{"formula": "Hf7Ga2O6", "sg": "C2/m", "xc": "GGA-PBEsol", "electronic density of states near the Fermi level (within about 0.4 eV) [states/eV per atom]": 0.289}